Calculations on an atomically thin sheet of Mo₄Te₅Se₂S with DFT-PBEsol (remark: doubtful) yield an electron affinity χ of 3.7 eV.
Calculations on Al substituting for In (site 1 of 2) in MnPt12In3 (P4/mmm) (1 in 6) with DFT-PBEsol yield a lattice parameter a of 3.956 Å, a unit-cell parameter c of 15.74 Å, a ⟨d⟩ from the doped site to its 12 NNs of 2.765 Å and a relative variation of the volume per atom of -1.036 %.
Calculations on Sr₂ZnSeO₆ (Fm-3m, cubic) with BLYP+D3(BJ) yield a formation energy of -1.9 eV per atom.
Calculations on N_{O} (site 1 of 3) in ordered Sn₀.₂₅Ge₀.₇₅O₂ (Cmmm, orthorhombic) (1 in 16) with HSE06@PBE yield a calculated largest E_g near the Fermi energy of 2.740 eV, a calculated occupied-unoccupied gap of 2.740 eV, a total magnetic moment per cell of 1 Bohr magnetons and a highest spin moment of any atom of 0.295 Bohr magnetons.
Calculations on the (100) surface of Ti₂RuCoSi₂ (Pmn2₁, orthorhombic) (7.6 Å film) with DFT-r2SCAN yield a mean nearest-neighbor separation of 2.341 Å, a slab thickness d between the centres of the outermost atoms of 6.191 Å and a closest atom–atom distance of 2.168 Å.
Calculations on CaMgLaAg (P4mm, tetragonal) with DFT-HSE06 yield a near-Fermi-level density of states (DOS, window half-width ≈ 0.4 eV) of 0.670 states/eV per atom.
With r2SCAN+D3(BJ), we obtain for Cs₄Pd₂TeSe₃ (Pm, monoclinic) an electron band mass of 1.31 m₀.
With DFT-PBEsol, we obtain for the (100) surface of V₅Al₂ (C2/m, monoclinic) (4.6 Å film) a surface energy σ of 2.5 J m⁻².
With DFT-HSE06, we obtain for RhBi₂ (P-1, triclinic) a near-Fermi-level density of states (DOS, window half-width ≈ 0.4 eV) of 0.211 states/eV per atom.
Calculations on As_{Si} (site 2 of 3) in Sr₂Pd₃ZnSi₄ (P-4m2, tetragonal) (5% As) with HISS yield a near-Fermi-level density of states (DOS, window half-width ≈ 0.4 eV) of 0.301 states/eV per atom.
With rVV10, we obtain for an atomically thin sheet of PtSSe (Cm, monoclinic) (2 layers) a cleavage energy E_cl of 0.5 J m⁻².
With DFT-HSE06, we obtain for neutral V_{Sc} (6-fold site) in Sc₃AlO₆ (C2/m, monoclinic) (40-atom cell, from the pure elements) (remark: doubtful: it includes the strain energy of another functional's geometry) a ΔE_f of 13.2 eV.
Calculations on TiRuSi (P-62m, hexagonal) with SevenNet-0 (machine-learned potential) yield a formation energy of -0.9 eV per atom.
Calculations on the (100) surface of CrP (I41md) (10.5 Å film) with WC yield a net magnetization of 0.4 μ_B/atom.
Calculations on BaVAs₂O₈ (C2/m, monoclinic) with DFT-r2SCAN yield a formation energy of -2.1 eV per atom.
With DFT-r2SCAN, we obtain for Si_{As} (site 2 of 3) in ordered AlP₀.₂₅As₀.₇₅ (P3m1, trigonal) (1 in 12) a lattice parameter a of 3.962 Å, a unit-cell parameter c of 13.13 Å, a ⟨d⟩ from the doped site to its 4 NNs of 2.443 Å and a relative variation of the volume per atom of 0.147 %.